La-substituted wurtzite ZnO (cation-site fraction 4.17%) with compensating cation vacancies (cation-site fraction 2.08%), relaxed lattice parameters and positions (zero stress), one Zn45La2O48 SQS, no configurational averaging by r²SCAN+rVV10 => mean Bader charge of Zn 1.28 e, mean Bader charge of La 2.09 e, mean Bader charge of O -1.29 e
Na-Ga co-doped wurtzite ZnO with 8.33% Na and 8.33% Ga on the cation sites, relaxed lattice parameters and positions (zero stress), one Zn40Na4Ga4O48 SQS, no configurational averaging by r²SCAN+rVV10 => mean Bader charge of Zn 1.29 e, mean Bader charge of Na 0.85 e, mean Bader charge of Ga 1.91 e, mean Bader charge of O -1.30 e
Al-substituted wurtzite Zn0.67Mg0.33O (cation-site fraction 4.17%) with compensating cation vacancies (cation-site fraction 2.08%), relaxed lattice parameters and positions (zero stress), one Zn29Mg16Al2O48 SQS, no configurational averaging by r²SCAN+rVV10 => mean Bader charge of Zn 1.28 e, mean Bader charge of Mg 1.73 e, mean Bader charge of Al 2.56 e, mean Bader charge of O -1.46 e
cubic zinc-blende Zn0.67Mg0.33O with 16.7% of the cations substituted by Be, relaxed lattice parameters and positions (zero stress), one Zn24Mg16Be8O48 SQS, no configurational averaging by r²SCAN+rVV10 => mean Bader charge of Zn 1.26 e, mean Bader charge of Mg 1.73 e, mean Bader charge of Be 1.76 e, mean Bader charge of O -1.50 e
zinc-doped o-HfO2 (Pbcn), dopant content 9.38% of cation sites, compensating oxygen-vacancy content 4.69% of oxygen sites, relaxed lattice parameters and positions (zero stress), one Hf29Zn3O61 SQS, no configurational averaging by r²SCAN+rVV10 => mean Bader charge of Zn 1.37 e, mean Bader charge of Hf 2.72 e, mean Bader charge of O -1.36 e
Be-doped rocksalt ZnO with 16.7% of the cation sites substituted, relaxed lattice parameters and positions (zero stress), one Zn40Be8O48 SQS, no configurational averaging by r²SCAN+rVV10 => mean Bader charge of Zn 1.33 e, mean Bader charge of Be 1.76 e, mean Bader charge of O -1.40 e
layered hexagonal (held flat) ZnO with uncompensated vacancies on 2.08% of the O sites, stress-free, Zn48O47 cell by r²SCAN+rVV10 => mean Bader charge of Zn 1.28 e, mean Bader charge of O -1.31 e
Sr-doped rocksalt Zn0.67Mg0.33O with 8.33% of the cation sites substituted, relaxed lattice parameters and positions (zero stress), one Zn28Mg16Sr4O48 SQS, no configurational averaging by r²SCAN+rVV10 => mean Bader charge of Zn 1.31 e, mean Bader charge of Mg 1.75 e, mean Bader charge of Sr 1.50 e, mean Bader charge of O -1.47 e
monoclinic (P21/c) Hf0.5Zr0.5O2 with Zn on 3.12% of the cation sites and compensating vacancies on 1.56% of the O sites, clamped to the polar phase's (111) plane at -2% biaxial strain, in its own lowest orientation, one quasi-random Zr16Hf15ZnO63 cell by r²SCAN+rVV10 (remark: the monoclinic phase is strongly distorted) => mean Bader charge of Zn 1.37 e, mean Bader charge of Hf 2.72 e, mean Bader charge of Zr 2.69 e, mean Bader charge of O -1.35 e
Ca-doped layered hexagonal ZnO (25% of cation sites, layers held flat), relaxed lattice parameters and positions (zero stress), one Zn36Ca12O48 SQS, no configurational averaging by r²SCAN+rVV10 => mean Bader charge of Zn 1.29 e, mean Bader charge of Ca 1.52 e, mean Bader charge of O -1.34 e
layered hexagonal (held flat) ZnO with uncompensated vacancies on 6.25% of the O sites, σ = 0, Zn48O45 supercell by r²SCAN+rVV10 => mean Bader charge of Zn 1.23 e, mean Bader charge of O -1.31 e
cubic zinc-blende ZnO with 16.7% of the cations substituted by Mg, relaxed lattice parameters and positions (zero stress), one Zn40Mg8O48 SQS, no configurational averaging by r²SCAN+rVV10 => mean Bader charge of Zn 1.27 e, mean Bader charge of Mg 1.73 e, mean Bader charge of O -1.35 e
tetragonal (P42/nmc) ZrO2 with Zn on 9.38% of the cation sites and compensating vacancies on 4.69% of the O sites, stress-free, one quasi-random Zr29Zn3O61 cell by r²SCAN+rVV10 (remark: the tetragonal cell is distorted, and is tetragonal only on average) => mean Bader charge of Zn 1.36 e, mean Bader charge of Zr 2.69 e, mean Bader charge of O -1.34 e
wurtzite ZnO doped with 8.33% Ca on the cation sites, relaxed lattice parameters and positions (zero stress), one Zn44Ca4O48 SQS, no configurational averaging by r²SCAN+rVV10 => mean Bader charge of Zn 1.28 e, mean Bader charge of Ca 1.54 e, mean Bader charge of O -1.30 e
wurtzite ZnO with Cd on 33.3% of the cation sites, stress-free, one quasi-random Zn32Cd16O48 cell by r²SCAN+rVV10 => mean Bader charge of Zn 1.29 e, mean Bader charge of Cd 1.21 e, mean Bader charge of O -1.26 e
wurtzite ZnO with Be on 8.33% of the cation sites, (0001) film at -3% biaxial strain, one quasi-random Zn44Be4O48 cell by r²SCAN+rVV10 => mean Bader charge of Zn 1.29 e, mean Bader charge of Be 1.76 e, mean Bader charge of O -1.33 e
columnar-ordered Mg-substituted wurtzite ZnO (Mg on 50% of cation sites, filled columns parallel to the c axis), σ = 0, Zn24Mg24O48 supercell by r²SCAN+rVV10 => mean Bader charge of Zn 1.27 e, mean Bader charge of Mg 1.73 e, mean Bader charge of O -1.50 e
NaCl-type Zn0.67Mg0.33O with Ga on 12.5% of cation sites, compensated by 6.25% cation-site vacancies, relaxed lattice parameters and positions (zero stress), one Zn23Mg16Ga6O48 SQS, no configurational averaging by r²SCAN+rVV10 => mean Bader charge of Zn 1.33 e, mean Bader charge of Mg 1.75 e, mean Bader charge of Ga 1.96 e, mean Bader charge of O -1.46 e
P42/nmc tetragonal ZrO2, Zn on 3.12% of cation sites, compensating O vacancies on 1.56% of O sites, in-plane lattice fixed to the polar phase's (111) plane at 0% biaxial strain, most stable orientation of this phase, one Zr31ZnO63 special quasirandom structure by r²SCAN+rVV10 => mean Bader charge of Zn 1.36 e, mean Bader charge of Zr 2.69 e, mean Bader charge of O -1.35 e
layered hexagonal (held flat) ZnO, stress-free by r²SCAN+rVV10 => mean Bader charge of Zn 1.31 e, mean Bader charge of O -1.31 e
wurtzite ZnO with Mg on 25% of the cation sites, with the dopants confined to every second basal plane, stress-free, Zn36Mg12O48 cell by r²SCAN+rVV10 => mean Bader charge of Zn 1.28 e, mean Bader charge of Mg 1.73 e, mean Bader charge of O -1.39 e
wurtzite ZnO doped with 25% Sr on the cation sites, relaxed lattice parameters and positions (zero stress), one Zn36Sr12O48 SQS, no configurational averaging by r²SCAN+rVV10 => mean Bader charge of Zn 1.26 e, mean Bader charge of Sr 1.55 e, mean Bader charge of O -1.33 e
wurtzite ZnO doped with 16.7% Mg on the cation sites, (0001) film, equibiaxial strain -1%, one SQS realization, cell contents Zn40Mg8O48 by r²SCAN+rVV10 => mean Bader charge of Zn 1.28 e, mean Bader charge of Mg 1.73 e, mean Bader charge of O -1.36 e
rock salt ZnO with Cd on 25% of the cation sites, stress-free, one quasi-random Zn36Cd12O48 cell by r²SCAN+rVV10 => mean Bader charge of Zn 1.32 e, mean Bader charge of Cd 1.26 e, mean Bader charge of O -1.31 e
zinc blende Zn0.67Mg0.33O with Y on 4.17% of the cation sites and compensating vacancies on 2.08% of the cation sites, stress-free, one quasi-random Zn29Mg16Y2O48 cell by r²SCAN+rVV10 => mean Bader charge of Zn 1.26 e, mean Bader charge of Mg 1.73 e, mean Bader charge of Y 2.17 e, mean Bader charge of O -1.43 e
Li/Ga co-doped rocksalt ZnO with 8.33% Li and 8.33% Ga on the cation sites, relaxed lattice parameters and positions (zero stress), one Zn40Li4Ga4O48 SQS, no configurational averaging by r²SCAN+rVV10 => mean Bader charge of Zn 1.33 e, mean Bader charge of Ga 1.97 e, mean Bader charge of Li 0.90 e, mean Bader charge of O -1.35 e
Zn-doped monoclinic ZrO2 (P21/c) with Zn on 3.12% of cation sites and charge-compensating vacancies on 1.56% of O sites, relaxed lattice parameters and positions (zero stress), one Zr31ZnO63 SQS, no configurational averaging by r²SCAN+rVV10 => mean Bader charge of Zn 1.37 e, mean Bader charge of Zr 2.68 e, mean Bader charge of O -1.34 e
Li/Sc co-doped rocksalt ZnO with 25% Li and 25% Sc on the cation sites, relaxed lattice parameters and positions (zero stress), one Zn24Li12Sc12O48 SQS, no configurational averaging by r²SCAN+rVV10 => mean Bader charge of Zn 1.32 e, mean Bader charge of Sc 2.06 e, mean Bader charge of Li 0.90 e, mean Bader charge of O -1.40 e
Zn:Hf0.5Zr0.5O2 in the antipolar Pbca phase, 3.12 cation% Zn, with compensating V_O on 1.56% of O sites, relaxed lattice parameters and positions (zero stress), one Zr16Hf15ZnO63 SQS, no configurational averaging by r²SCAN+rVV10 => mean Bader charge of Zn 1.38 e, mean Bader charge of Hf 2.73 e, mean Bader charge of Zr 2.69 e, mean Bader charge of O -1.35 e
wurtzite ZnO doped with 8.33% Cd on the cation sites, relaxed lattice parameters and positions (zero stress), one Zn44Cd4O48 SQS, no configurational averaging by r²SCAN+rVV10 => mean Bader charge of Zn 1.29 e, mean Bader charge of Cd 1.21 e, mean Bader charge of O -1.28 e
Cd-doped layered hexagonal ZnO (4.17% of cation sites, layers held flat), relaxed lattice parameters and positions (zero stress), one Zn46Cd2O48 SQS, no configurational averaging by r²SCAN+rVV10 => mean Bader charge of Zn 1.31 e, mean Bader charge of Cd 1.24 e, mean Bader charge of O -1.31 e
Mg-doped rocksalt ZnO with 58.3% of the cation sites substituted, relaxed lattice parameters and positions (zero stress), one Mg28Zn20O48 SQS, no configurational averaging by r²SCAN+rVV10 => mean Bader charge of Zn 1.32 e, mean Bader charge of Mg 1.75 e, mean Bader charge of O -1.57 e